First-principles data

When Al vacancy with 3 added H atoms near the amorphous Al<sub>2</sub>O<sub>3</sub>/amorphous InGaZnO<sub>4</sub> interface (1.8 angstroms inside the Al<sub>2</sub>O<sub>3</sub> (amorphous) from interface 1) is calculated with DFT-r2SCAN (remark: one site in one model; shallow levels aren't counted), the q for E<sub>VBM</sub> ≤ E<sub>F</sub> ≤ E<sub>CBM</sub> in a-InGaZnO<sub>4</sub> is 0.00 e.